DFT results

| Formula | Symmetry | System | Theory | Result |
|---|---|---|---|---|
| NiAs-type AuSn | - | ε_[11-20] = +1%, uniaxial | r²SCAN | lowest optical phonon at the zone centre (negative if imaginary) 48.51 cm⁻¹ |
| Mn2Co4TlGa | R-3m | - | PET-OMat-S (machine-learned potential) | lowest optical phonon at the zone centre (negative if imaginary) 98.90 cm⁻¹ |
| K3ClI2 | P-3m1 | +2.4% biaxial strain in the (11-20) plane | GGA-PBEsol | lowest optical phonon at the zone centre (negative if imaginary) 38.77 cm⁻¹; mean electronic relative permittivity 2.771; long-wavelength refractive index (mean over directions) 1.665 |
| copper(I) chloride (CuCl) | P4/nmm | - | LDA | lowest optical phonon at the zone centre (negative if imaginary) 81.60 cm⁻¹ |
| ordered GaP0.8As0.2 | R3m | - | GGA-PBEsol | lowest optical phonon at the zone centre (negative if imaginary) 50.83 cm⁻¹ |
| ordered GaP0.5As0.5 | P3m1 | same cell size and shape as In2PAs | GGA-PBE | lowest optical phonon at the zone centre (negative if imaginary) 74.16 cm⁻¹ |
| SiO2 | Fd-3m | - | PET-OMAD-S+D3(BJ) (machine-learned potential) | lowest optical phonon at the zone centre (negative if imaginary) -95.88 cm⁻¹ |
| Al2NiAg | R3m | - | MACE-MPA-0 (machine-learned potential) | lowest optical phonon at the zone centre (negative if imaginary) 73.37 cm⁻¹ |
| MoReS4 | - | nanosheet | r²SCAN | lowest optical phonon at the zone centre (negative if imaginary) 119.7 cm⁻¹ |
| YFe3AlSi | P63/mmc | - | MACE-MPA-0 (machine-learned potential) | lowest optical phonon at the zone centre (negative if imaginary) 68.63 cm⁻¹ |
| GaAl2BN4 | Pmm2 | - | GGA-PBEsol | lowest optical phonon at the zone centre (negative if imaginary) 171.3 cm⁻¹; mean electronic relative permittivity 5.027; long-wavelength refractive index (mean over directions) 2.242 |
| ordered CsO3I0.5Br0.5 | Cm | -2% (001) biaxial strain | GGA-PBEsol | lowest optical phonon at the zone centre (negative if imaginary) 52.70 cm⁻¹; mean electronic relative permittivity 3.440; long-wavelength refractive index (mean over directions) 1.855 |
| Mo2PtAg | Pmm2 | - | PET-OMAD-S (machine-learned potential) | lowest optical phonon at the zone centre (negative if imaginary) 88.96 cm⁻¹ |
| CdZn2Ga2O6 | R3m | - | SevenNet-0 (machine-learned potential) | lowest optical phonon at the zone centre (negative if imaginary) 42.34 cm⁻¹ |
| wurtzite indium phosphide | P63mc | +1% (0001) biaxial strain | PBE+D3(BJ) | lowest optical phonon at the zone centre (negative if imaginary) 49.41 cm⁻¹ |
| Sn3N4 | I-43d | - | GGA-PBE | lowest optical phonon at the zone centre (negative if imaginary) 76.24 cm⁻¹ |
| In2AlGaO6 | R3 | -3% biaxial strain in the (0001) plane | GGA-PBE | lowest optical phonon at the zone centre (negative if imaginary) 141.2 cm⁻¹; mean electronic relative permittivity 4.318; long-wavelength refractive index (mean over directions) 2.078; birefringence (extraordinary less ordinary index) -0.037 |
| ordered Hg0.75Zn0.25Te | P-4m2 | +1.2% (001) biaxial strain | Stillinger-Weber (force field) | lowest optical phonon at the zone centre (negative if imaginary) 35.05 cm⁻¹ |
| titanium orthosilicate (TiSiO4) | F-43m | - | GGA-PBEsol | lowest optical phonon at the zone centre (negative if imaginary) 18.85 cm⁻¹; mean electronic relative permittivity 2.597 |
| ordered Mg0.5Zn0.5O | P3m1 | +3% (0001) biaxial strain | GGA-PBEsol | lowest optical phonon at the zone centre (negative if imaginary) 145.3 cm⁻¹; mean electronic relative permittivity 3.900; long-wavelength refractive index (mean over directions) 1.975 |
| HgIn2Se4 | I-4 | -1.5% biaxial strain in the (001) plane | GGA-PBE | lowest optical phonon at the zone centre (negative if imaginary) 43.62 cm⁻¹ |
| ordered CaHf0.5Zr0.5O3 | Fm-3m | - | GGA-PBEsol | lowest optical phonon at the zone centre (negative if imaginary) -235.1 cm⁻¹ |
| Fe4Ni | Fmmm | - | EAM (force field) | lowest optical phonon at the zone centre (negative if imaginary) 27.85 cm⁻¹ |
| Li2VNbSe6 | P4/m | - | PET-OMat-S (machine-learned potential) | lowest optical phonon at the zone centre (negative if imaginary) -151.0 cm⁻¹ |